formula & symmetry & case & experiment & theory & remark & calculated band gap E$_g$ [eV] \\
\hline
S$_2$Se$_2$TiZr & #10 & - & - & HSE06+D3(BJ) & - & 0.23 \\
Sr$_2$Ca intermetallic & #139 & (110) facet, 14.5-Å-thick slab & - & HSE12 & - & 0.00 \\
monoclinic CoGeO$_3$ & - & (001) facet, 9.9-Å-thick slab & - & r²SCAN & - & 1.17 \\
CdHg$_2$STe$_2$ & #44 & (100) facet, 4.5-Å-thick slab & - & HSE06 & - & 1.70 \\
Ti$_2$Pt$_3$Zn$_2$ intermetallic & #166 & (10$\bar{1}$1) facet, 11.2-Å-thick slab & - & OFR2 & - & 0.00 \\
AlSb (aluminum antimonide) & #8 & (010) facet, 4.8-Å-thick slab & bulk AlSb (F-43m): band gap = 1.63 eV (300 K, bulk) & PBEsol & - & 0.00 \\
Rh2PdSn & I4/mmm & (100) surface, 6.1 Å film & - & mBEEF & - & 0.00 \\
AuAgBiSe$_3$ (gold silver bismuth selenide) & #11 & (010) facet, 6.1-Å-thick slab & - & HSE06 & - & 0.00 \\
LiTl$_2$TiCl$_6$ (lithium thallium titanium chloride) & #164 & (10$\bar{1}$0) facet, 17.8-Å-thick slab & - & HSE06 & - & 2.64 \\
PdAg$_4$Sn intermetallic & #12 & (010) facet, 8.5-Å-thick slab & - & r²SCAN & - & 0.00 \\
NbMnCoGa intermetallic & - & (110) film, t ≈ 10 Å, outermost Co atoms replaced with Rh & - & PBEsol & - & 0.00 \\
Zr2TiN & P63/mmc & (10-10) surface, 11.0 Å film & - & PBEsol & - & 0.00 \\
Cs3K2AuBi2 & C2/m & - & - & HSE06 & - & 1.00 \\
RaCd$_2$P$_2$ (radium cadmium phosphide) & #139 & (100) facet, 8.5-Å-thick slab & - & sX-LDA & doubtful: the gap is so narrow that the bands may be crossed or inverted & 0.14 \\
Be$_2$Cd$_5$S$_4$Te$_4$Zn & #8 & - & - & HSE06 & - & 1.52 \\
InGaO$_2$ (indium gallium oxide) & #166 & - & - & HSE06 & - & 0.00 \\
Sb$_2$SeY$_3$ & #164 & - & - & r²SCAN & - & 0.00 \\
RhPdBi4 & P4/mmm & - & - & HSE12s & - & 0.00 \\
MoReS$_3$Te & #6 & sheet, 2-layer-thick film & - & HSE06+D3(BJ) & - & 0.00 \\
YTi$_2$Ru$_3$ intermetallic & #123 & (110) facet, 4.4-Å-thick slab & - & r²SCAN & - & 0.00 \\
WIrRh intermetallic & - & (010) film, thickness ≈ 9 Å, indices referred to the ordered cell, Ru substituted for the outermost Ir & - & HSE06 & - & 0.00 \\
CaHfN$_2$ (calcium hafnium nitride) & #166 & (10$\bar{1}$0) facet, 9.4-Å-thick slab & - & r2SCAN+D3(BJ) & - & 0.00 \\
RbLiCd3O4 & Cm & (010) surface, 3.7 Å film & - & HSE06 & - & 2.61 \\
BrOSc & #59 & sheet, 1-layer-thick film & - & HSE06+D3(BJ) & - & 4.80 \\